First-principles data

Task: estimate the r2SCAN+rVV10//rev-vdW-DF2 result for the reaction TiCpCl3(g) + 7/2 SiH2Cl2(g) → TiSi2(s) + 3/2 SiCl2(g) + 5/2 C2H2(g) + 7 HCl(g) (remark: this method missed its lab check, putting depositions too far uphill).
Answer: reaction energy (electronic) 14.62 eV, ΔG at 200 °C with each gas at 1 bar 9.79 eV, ΔG at 300 °C with each gas at 1 bar 8.87 eV and ΔG at 400 °C with each gas at 1 bar 7.95 eV

Task: estimate the HSE06 hybrid DFT result for Ca on Al's site next to Mg on Al's site in α-Al2O3 in R-3c (charge -1, spin 1/2, about C1 symmetry, nucleus: Mg with 6 O at 1.91 to 2.21 Å, part of the defect, 1.99 Å from the atom with the most spin) (remark: the isotropic part lacks core polarization).
Answer: smallest-magnitude principal value of the ²⁵Mg hyperfine tensor 3.30 MHz, ²⁵Mg principal hyperfine coupling constant of intermediate magnitude 3.55 MHz and magnesium-25 hyperfine interaction along the principal axis of strongest coupling 3.88 MHz

Task: estimate the r2SCAN with HSE06 band edges + a polaron self-interaction correction result for Cd on the Al site (Cd_Al) in ordered AlSb0.125As0.875 in F-43m (ordered-alloy host, Wyckoff position 16e, coordinated by 3 As and 1 Sb (mean bond length 2.49 Å)) (remark: may be too deep; this method missed its lab check).
Answer: trap level Et − Ev (-/0) 0.58 eV and trap depth Ec − Et (-/0) 1.07 eV

Q: What does r2SCAN meta-GGA give for zinc interstitial in amorphous Ru50Ta50 (atom relaxed after insertion at the largest voids, unweighted mean over sites) (remark: a learned potential made the glass)?
A: The net Bader charge on Zn in the relaxed resting position is -0.24 e, the Bader volume of Zn at its equilibrium site is 12.7 Å^3, the magnetic moment of Zn at rest is 0 Bohr magnetons and the distance from Zn to its nearest neighbor at rest is 2.46 Å.

Q: What does harmonic transition-state theory on r2SCAN+rVV10//rev-vdW-DF2 give for the reaction [CH3][N]1[SiH]2[N]([CH3])[C]12[CH3]* → cyclo[C(CH3)(NCH3)N(CH3)SiH]* on Ni/Si-terminated NiSi(010) (axes b < a < c) (remark: the same calculation in rev-vdW-DF2 missed its lab check on barriers; it probably has a faster way to split; further bonds break past the saddle)?
A: The common logarithm of the rate constant of the back reaction in s⁻¹ at 300 °C is 12.8 and the common logarithm of the reaction probability per molecule striking the surface from the gas at 300 °C is 0.0.

Task: estimate the rev-vdW-DF2//r2SCAN+rVV10 result for the etch step F(g) → F (on the site's own Sn), with the surface's Si-Si parted, and Si-F formed, and Sn-F parted (the first reaction of F• near the Sn-Si back bond of (*Si)SnF3; once the site has reacted with 2 F2; Sn in place of the reacting Si atom) on Si(100)-(2×1):F with one F on each dimer atom (1.18 nm² supercell) (remark: not checked against measurements).
Answer: product energy with respect to the separated reactants -3.80 eV

Q: What does ωB97M-V//ωB97X-D3(BJ) give for the abstraction reaction Si(CH3)4 + O → Si(CH2)(CH3)3 + OH in the gas phase?
A: The ΔHr(T = 298 K) is -4.9 kJ mol⁻¹, the ΔrG(100 °C, 1 bar) is -25.4 kJ mol⁻¹, the ΔrG(200 °C, 1 bar) is -30.7 kJ mol⁻¹, the ΔrG(300 °C, 1 bar) is -36.0 kJ mol⁻¹ and the ΔrG(400 °C, 1 bar) is -41.4 kJ mol⁻¹.

Q: What does RPBE-D3//r2SCAN+rVV10 give for CO2/hydroxylated β-Ga2O3(010) with terminal and bridging OH coverages of 5.8 and 5.8 nm⁻² respectively (undissociated, 0.73 molecules/nm²) (remark: not checked against measurements)?
A: The E_ads (negative for stable adsorption) is -0.28 eV.

Q: What does RPBE//rev-vdW-DF2 give for the reaction Al(C2H5)3* → Al(C2H5)2* + C2H5* on Al-terminated RuAl(100) precovered with 2.5 acac per nm² (1.61 nm² cell, acac: acetylacetonate)?
A: The transition-state energy relative to the gas-phase reactant is 2.68 eV.

Q: What does r2SCAN meta-GGA give for the complex formed by Li on the Zn site and Li on the Zn site (Li_Zn–Li_Zn) in ZnO (ground-state configuration in each charge state) (remark: the pair may not be bound; not checked against measurements)?
A: The ΔV_rel (q = -2, EF = EV) is -7.2 Å^3, the ΔV_rel (q = -2, EF = EC) is -10.5 Å^3, the rate of change of the formation energy with equibiaxial tensile strain in (001), charge -2, Fermi level at the top of the valence band is 75 meV/%, the rate of change of the formation energy with uniaxial-stress tensile strain along [100], q = -2, Fermi energy at the valence band edge, lowest value over orientations is 18 meV/% and the formation energy change per unit tensile strain under [100] uniaxial stress, highest value over orientations, q = -2, EF at the valence band maximum is 20 meV/%.

Q: What does harmonic transition-state theory on rev-vdW-DF2 give for the reaction CHOH* → CH* + OH* on Al/Cu-terminated θ-CuAl2(101) (remark: this method missed its lab check on barriers)?
A: The base-10 logarithm of the forward reaction rate constant in s⁻¹ at 200 °C is 10.2, the base-10 logarithm of the forward reaction rate constant in s⁻¹ at 300 °C is 10.8, the base-10 logarithm of the forward reaction rate constant in s⁻¹ at 400 °C is 11.2 and the base-10 logarithm of the per-site reverse rate constant in s⁻¹ at 300 °C and unit coverages is -2.2.

Task: estimate the r2SCAN molecular dynamics result for the recoil ejection of Cl from the surface of clean Ge(100)-p(2×2) buckled-dimer surface after addition of 12.5 Cl atoms per nm² (outermost Cl atom with 1 Cl-Ge bond to the surface, 4.793 eV recoil along the outward surface normal, 1.28 nm² cell, 0 K, single trajectory).
Answer: backward pull on the Cl atom 10.25 fs into the trajectory 2.05 eV/Å, backward pull on the Cl atom 22.34 fs into the trajectory 2.12 eV/Å, backward pull on the Cl atom 36.59 fs into the trajectory 1.73 eV/Å, backward pull on the Cl atom 53.71 fs into the trajectory 1.04 eV/Å, backward pull on the Cl atom 73.73 fs into the trajectory 0.58 eV/Å and backward pull on the Cl atom 100.05 fs into the trajectory 0.21 eV/Å